Calculated properties

When Cs3Rb2ReO6 [C2/m] is calculated with r²SCAN, the energy above the convex hull is 0.0 meV/atom, the cohesive energy is 4.12 eV/atom, the theoretical density is 5.75 g/cm3 and the energy of formation including the spin-orbit interaction is -1.766 eV/atom. When KCaRuCl6 [#163] is calculated with r²SCAN+rVV10, the heat of formation is -1.8 eV/atom.